Calculated properties

According to r2SCAN+rVV10, a surface Ge atom (bonded to 3 Ge, and to F of the adsorbate; 0.5 Å below the adsorbate-free surface's top heavy atom; one of 2 alike) beside the adsorbed product of the step WF5* → WF4* + F* (earlier: WF6 dissociates at its bond to F) on clean Ge(100)-p(2×2) with buckled dimers (at a coverage of 0.78/nm²) (remark: the product may have lower forms) has a minimum Ge–Ge bond length of 2.46 angstrom, a largest bond length d(Ge–Ge) of 2.52 angstrom and a germanium–fluorine bond distance to the adsorbate of 1.76 angstrom. At the r2SCAN+rVV10 level, a surface Ge atom (bonded to 2 Ge; 0.4 Å above the adsorbate-free surface's top heavy atom) beside intact adsorbed CH2 on (100)-oriented Si0.5Ge0.5 in the 2×1 dimer reconstruction with one chemisorbed H at every dimer atom (at a coverage of 0.82/nm²) (remark: one random arrangement of the alloy; partly dissociated, with a bond stretched by over 18%; at best metastable, as a reacted form is lower; a bond of the surface opens) shows a minimum Ge–Ge bond length of 2.51 angstrom and a largest bond length d(Ge–Ge) of 2.52 angstrom.